Calculated properties

Formula & System & Functional & Remark & ¹⁷O QCC (C_Q) [MHz] \\
\hline
low-density amorphous InGaZnO$_4$ (5.53 g/cm³) & O atom (bonded to 2 Ga and 2 Zn; to 2 Ga and 1 Zn without the defect; 3.32 Å from the defect) at interstitial H (charge -1; as H on metal; nearest metals Zn at 1.6 Å, Ga at 2.0 Å, Zn at 3.0 Å, Zn at 3.1 Å and In at 3.2 Å) & LAK on r2SCAN geometries & such values missed their lab check; a learned potential made the glass; usually not the lowest form at this charge & 4.00 \\